Computed values

gas-phase reaction V(OMe)4 + H2O → V(OH)(OMe)3 + MeOH
functional: transition-state theory on CCSD(T)//PBE0-D3(BJ)
remark: not checked against measurements; the saddle lies below the separated products; the barrier from the reactants' complex may be much higher
common logarithm of the pseudo-unimolecular rate constant in s⁻¹ at 200 °C with the co-reactant at 100 Pa: 0.0
common logarithm of the pseudo-unimolecular rate constant in s⁻¹ at 300 °C with the co-reactant at 100 Pa: 0.4
common logarithm of the pseudo-unimolecular rate constant in s⁻¹ at 400 °C with the co-reactant at 100 Pa: 0.8

gas-phase reaction Mn(EtCp)2 + H2O → Mn(EtCp)(OH) + EtCpH
functional: transition-state theory on PBE0-D3(BJ)
remark: not checked against measurements; a ground state's spin is unsure; the products need a change of spin; the barrier from the reactants' complex may be much higher
common logarithm of the pseudo-unimolecular rate constant in s⁻¹ at 200 °C with the co-reactant at 100 Pa: -13.4
common logarithm of the pseudo-unimolecular rate constant in s⁻¹ at 300 °C with the co-reactant at 100 Pa: -10.6
common logarithm of the pseudo-unimolecular rate constant in s⁻¹ at 400 °C with the co-reactant at 100 Pa: -8.6

gas-phase reaction ZrCl4 + H2O → ZrCl3(OH) + HCl
functional: transition-state theory on PBE0-D3(BJ)
remark: not checked against measurements; the saddle lies below the separated products; the barrier from the reactants' complex may be much higher
common logarithm of the pseudo-unimolecular rate constant in s⁻¹ at 200 °C with the co-reactant at 100 Pa: 1.8
common logarithm of the pseudo-unimolecular rate constant in s⁻¹ at 300 °C with the co-reactant at 100 Pa: 2.1
common logarithm of the pseudo-unimolecular rate constant in s⁻¹ at 400 °C with the co-reactant at 100 Pa: 2.3

gas-phase reaction Bi(OtBu)3 + HF → BiF(OtBu)2 + tBuOH
functional: transition-state theory on PBE0-D3(BJ)
remark: not checked against measurements; the saddle lies below the separated products; the reactants first form a complex; the barrier from the reactants' complex may be much higher
common logarithm of the pseudo-unimolecular rate constant in s⁻¹ at 200 °C with the co-reactant at 100 Pa: 6.7
common logarithm of the pseudo-unimolecular rate constant in s⁻¹ at 300 °C with the co-reactant at 100 Pa: 5.9
common logarithm of the pseudo-unimolecular rate constant in s⁻¹ at 400 °C with the co-reactant at 100 Pa: 5.3

gas-phase reaction TaEt5 + H2O → TaEt4(OH) + C2H6
functional: transition-state theory on ωB97M-V//PBE0-D3(BJ)
remark: not checked against measurements; the barrier from the reactants' complex may be much higher
common logarithm of the pseudo-unimolecular rate constant in s⁻¹ at 200 °C with the co-reactant at 100 Pa: 0.3
common logarithm of the pseudo-unimolecular rate constant in s⁻¹ at 300 °C with the co-reactant at 100 Pa: 0.6
common logarithm of the pseudo-unimolecular rate constant in s⁻¹ at 400 °C with the co-reactant at 100 Pa: 0.9

gas-phase reaction Hf(OMe)4 + NH3 → Hf(NH2)(OMe)3 + MeOH
functional: transition-state theory on PBE0-D3(BJ)
remark: not checked against measurements; the saddle lies below the separated products; the barrier from the reactants' complex may be much higher
common logarithm of the pseudo-unimolecular rate constant in s⁻¹ at 200 °C with the co-reactant at 100 Pa: -0.8
common logarithm of the pseudo-unimolecular rate constant in s⁻¹ at 300 °C with the co-reactant at 100 Pa: -0.1
common logarithm of the pseudo-unimolecular rate constant in s⁻¹ at 400 °C with the co-reactant at 100 Pa: 0.5

gas-phase reaction In(NEt2)3 + H2S → In(NEt2)2(SH) + HNEt2
functional: transition-state theory on r2SCAN-D4//ωB97M-V
remark: not checked against measurements; the reactants first form a complex; the barrier from the reactants' complex may be much higher
common logarithm of the pseudo-unimolecular rate constant in s⁻¹ at 200 °C with the co-reactant at 100 Pa: 5.0
common logarithm of the pseudo-unimolecular rate constant in s⁻¹ at 300 °C with the co-reactant at 100 Pa: 4.3
common logarithm of the pseudo-unimolecular rate constant in s⁻¹ at 400 °C with the co-reactant at 100 Pa: 3.9

gas-phase reaction Ti(NEt2)4 + H2S → Ti(NEt2)3(SH) + HNEt2
functional: transition-state theory on r2SCAN-D4//PBE0-D3(BJ)
remark: not checked against measurements; the barrier from the reactants' complex may be much higher
common logarithm of the pseudo-unimolecular rate constant in s⁻¹ at 200 °C with the co-reactant at 100 Pa: 2.4
common logarithm of the pseudo-unimolecular rate constant in s⁻¹ at 300 °C with the co-reactant at 100 Pa: 2.3
common logarithm of the pseudo-unimolecular rate constant in s⁻¹ at 400 °C with the co-reactant at 100 Pa: 2.2

gas-phase reaction SiMe3(NEt2) + H2O → SiMe3(OH) + HNEt2
functional: transition-state theory on PBE0-D3(BJ)
remark: not checked against measurements; the barrier from the reactants' complex may be much higher
common logarithm of the pseudo-unimolecular rate constant in s⁻¹ at 200 °C with the co-reactant at 100 Pa: -7.6
common logarithm of the pseudo-unimolecular rate constant in s⁻¹ at 300 °C with the co-reactant at 100 Pa: -5.9
common logarithm of the pseudo-unimolecular rate constant in s⁻¹ at 400 °C with the co-reactant at 100 Pa: -4.8

gas-phase reaction Ru(thd)2(CO)2 + H2 → RuH(thd)(CO)2 + Hthd, thd: 2,2,6,6-tetramethyl-3,5-heptanedionato
functional: transition-state theory on ωB97M(2)//PBE0-D3(BJ)
remark: not checked against measurements; oxidative addition wasn't searched
common logarithm of the pseudo-unimolecular rate constant in s⁻¹ at 200 °C with the co-reactant at 100 Pa: -13.8
common logarithm of the pseudo-unimolecular rate constant in s⁻¹ at 300 °C with the co-reactant at 100 Pa: -10.6
common logarithm of the pseudo-unimolecular rate constant in s⁻¹ at 400 °C with the co-reactant at 100 Pa: -8.3

the gas-phase reaction WF6 + NH3 → WF5(NH2) + HF
functional: transition-state theory on ωB97M-V//PBE0-D3(BJ)
remark: not checked against measurements; the barrier from the reactants' complex may be much higher
common logarithm of the pseudo-unimolecular rate constant in s⁻¹ at 200 °C with the co-reactant at 100 Pa: -7.2
common logarithm of the pseudo-unimolecular rate constant in s⁻¹ at 300 °C with the co-reactant at 100 Pa: -5.4
common logarithm of the pseudo-unimolecular rate constant in s⁻¹ at 400 °C with the co-reactant at 100 Pa: -4.1

gas-phase reaction TiI4 + NH3 → TiI3(NH2) + HI
functional: transition-state theory on ωB97M-V//PBE0-D3(BJ)
remark: not checked against measurements; the barrier from the reactants' complex may be much higher
common logarithm of the pseudo-unimolecular rate constant in s⁻¹ at 200 °C with the co-reactant at 100 Pa: -3.8
common logarithm of the pseudo-unimolecular rate constant in s⁻¹ at 300 °C with the co-reactant at 100 Pa: -2.4
common logarithm of the pseudo-unimolecular rate constant in s⁻¹ at 400 °C with the co-reactant at 100 Pa: -1.5

gas-phase reaction Mg(NEt2)2 + NH3 → Mg(NH2)(NEt2) + HNEt2
functional: transition-state theory on ωB97M(2)//PBE0-D3(BJ)
remark: not checked against measurements; the saddle lies below the separated products; the reactants first form a complex; the barrier from the reactants' complex may be much higher
common logarithm of the pseudo-unimolecular rate constant in s⁻¹ at 200 °C with the co-reactant at 100 Pa: 6.4
common logarithm of the pseudo-unimolecular rate constant in s⁻¹ at 300 °C with the co-reactant at 100 Pa: 5.7
common logarithm of the pseudo-unimolecular rate constant in s⁻¹ at 400 °C with the co-reactant at 100 Pa: 5.2

gas-phase reaction MoCp(allyl)(CO)2 + NH3 → Mo(allyl)(NH2)(CO)2 + CpH
functional: transition-state theory on PBE0-D3(BJ)
remark: not checked against measurements; the saddle lies below the separated products; the barrier from the reactants' complex may be much higher
common logarithm of the pseudo-unimolecular rate constant in s⁻¹ at 200 °C with the co-reactant at 100 Pa: -19.2
common logarithm of the pseudo-unimolecular rate constant in s⁻¹ at 300 °C with the co-reactant at 100 Pa: -15.4
common logarithm of the pseudo-unimolecular rate constant in s⁻¹ at 400 °C with the co-reactant at 100 Pa: -12.7

gas-phase reaction Sn(NEtMe)4 + HF → SnF(NEtMe)3 + HNEtMe
functional: transition-state theory on r2SCAN-D4//PBE0-D3(BJ)
remark: not checked against measurements; the reactants first form a complex; the barrier from the reactants' complex may be much higher
common logarithm of the pseudo-unimolecular rate constant in s⁻¹ at 400 °C with the co-reactant at 100 Pa: 6.8

the gas-phase reaction HfI4 + HF → HfFI3 + HI
functional: transition-state theory on ωB97M-V//PBE0-D3(BJ)
remark: not checked against measurements; the barrier from the reactants' complex may be much higher
common logarithm of the pseudo-unimolecular rate constant in s⁻¹ at 200 °C with the co-reactant at 100 Pa: 2.7
common logarithm of the pseudo-unimolecular rate constant in s⁻¹ at 300 °C with the co-reactant at 100 Pa: 2.9
common logarithm of the pseudo-unimolecular rate constant in s⁻¹ at 400 °C with the co-reactant at 100 Pa: 3.0